We ran r2SCAN on cubic Pd4CaBa (space group #216) and found that its mean atoms-in-molecules (AIM) charge on Ba is 1.13 e, its mean atoms-in-molecules (AIM) charge on Ca is 1.39 e and its mean atoms-in-molecules (AIM) charge on Pd is -0.63 e.
We ran r2SCAN+rVV10 on monoclinic PuCrO6 (space group #5) and found that its cell volume per atom is 13.6 A^3/atom.
When CaCu6Ga2 (space group P4/mmm) is calculated with r2SCAN, the Ca 3d PDOS at EF (states/eV/Ca atom) is 0.35, the Cu 3d PDOS at EF (states/eV/Cu atom) is 0.10, the Ga 4s PDOS at EF (states/eV/Ga atom) is 0.052 and the Ga 4p PDOS at EF (states/eV/Ga atom) is 0.52.
When orthorhombic TiUCsTe5 (space group #51) is calculated with r2SCAN+rVV10, the computed band-gap energy is 0.00 eV.